Calculated properties

According to optB88-vdW//rev-vdW-DF2, the surface reaction HCHO_ads → HCO_ads + H_ads on Ru(0001) with 5.9 × 10¹⁴ cm⁻² of preadsorbed CH3 (cell cross-section 1.02 nm^2) (remark: the same calculation in rev-vdW-DF2 missed its lab check on clean surfaces' barriers; an adsorbed state may be short-lived) has a transition-state energy relative to the separately adsorbed products of 0.71 eV. According to r²SCAN+rVV10//rev-vdW-DF2, the elementary step SiH4* → SiH3* + H* on CoSi(100) (Co/Si termination, CO precoverage 3.4 nm⁻²) (cell cross-section 1.17 nm^2) (remark: the same calculation in rev-vdW-DF2 missed its lab check on clean surfaces' barriers; the slab's lower magnetic state isn't used) has a transition-state energy relative to the separately adsorbed products of 0.58 eV and a saddle-point energy with respect to the gaseous reactant of -1.24 eV.